First-principles data

Within HSE06, YAl3N4 (space group Cm) is found to have a calculated band gap of 3.72 eV.

In2Si2O5 (space group Pbcn, no. 60) was studied in HSE06, where its calculated band gap equals 0.84 eV.

Within HSE06, PbBi2MgTi2O9 (space group P1) is found to have a calculated band gap of 3.45 eV.

Within r²SCAN+rVV10, Cs2NaPt3IrTe6 (space group R-3m) is found to have a calculated band gap of 1.21 eV.

Within HSE06, Sc2HfS5 (space group C2/m) is found to have a calculated band gap of 1.90 eV.

Within r²SCAN, fergusonite thulium orthoniobate (remark: 4f levels left out) is found to have a calculated band gap of 4.13 eV.

Within HSE06, LiCdTiNbO6 (space group Pc, no. 7) is found to have a calculated band gap of 4.37 eV.

LiCu2VSe4 (space group P-42m, no. 111) was studied in DD-RSH-CAM with spin-orbit coupling, where its calculated band gap equals 2.39 eV.

Within HSE06, Hg8Mo3O13 (space group P-1, no. 2) is found to have a calculated band gap of 2.12 eV.

Within HSE06, Pd3Pt5Se8 (space group P2/m, no. 10) is found to have a calculated band gap of 0.63 eV.

lead pyrotantalate (space group Cmc21, no. 36) was studied in HSE06, where its calculated band gap equals 4.02 eV.

Within HSE06, ZnInAl3As4Se (space group R3m) is found to have a calculated band gap of 1.85 eV.